We ran r2SCAN ΔSCF on r2SCAN+rVV10 geometries on a surface Hf atom (bonded to 6 O, and to N of the adsorbate; 3.1 Å below the adsorbate-free surface's top heavy atom) beside the adsorbed product of the step O-H* + O-Hf(C5H5)(NMe2)2* → (O)2Hf(C5H5)(NMe2)* + HNMe2 (earlier: HfCp(NMe2)3 binds at O-H and loses NMe2 as HNMe2) on a-HfO2 functionalized with OH at 6.7 groups/nm² (adsorbed at an areal density of 0.84/nm²) (remark: its lab check passed, but had no case like this; one small patch, and a learned potential made the glass; its calibration, in a metal, may not carry over; the product may have lower forms; less sure for a transition metal in a compound) and found that its binding energy E_b of the hafnium 4f7/2 level with respect to the vacuum level of the surface without adsorbates (calibrated to one measured line) is 20.96 eV.